Computed values

Cu1 Ga1 I4 in #82 / r²SCAN+rVV10 shifted to the HSE06 gap / n(0): 2.20 / high-frequency relative permittivity: 4.83 / real refractive index (589 nm): 2.33 / long-wavelength Δn: 0.035 / refractive-index anisotropy at 589 nm: 0.059 / Abbe's number: 10